First-principles data

r2SCAN meta-GGA gives CuBa2O3 (Immm, orthorhombic) (+1.2% uniaxial strain along [010]) a longest Cu–neighbour distance in the first coordination sphere of 2.083 angstrom and a mean lateral strain ε_lat of -0.327 %.

DFT (PBEsol) predicts that Al3Cu2Ni2 (I4mm, tetragonal) has a formation enthalpy of -0.42 eV/atom.

AM05 predicts that Ru3CoPtNi (P4mm) (on the lattice of Fe3CoPtNi) has a net spin moment of 0.20 μ_B/atom.

BEEF-vdW gives U2Fe3Ge (P63/mmc) (remark: doubtful: a missing or small moment may come from starting with too little spin, or none) an electronic DOS in a window of about ±0.4 eV centered on the Fermi energy of 1.683 states/eV per atom.